Calculated properties

DFT-PBEsol gives the band of the antisymmetric Si-C stretch of CH3 bonded to Si (mixed with the rock of CH3 bonded to Si; 2 modes per cell) at the reacting site after the step O-H* + SiMe3(NMe2) → O-SiMe3* + HNMe2 on hydroxylated monoclinic ZrO2(-111), with 4.5 bridging OH per nm² (1.3 nm² cell) (remark: not checked against measurements; the product may have lower forms; rough, from few k-points) a per-cell infrared absorption intensity summed over x and y in the surface plane of 5.7 km/mol.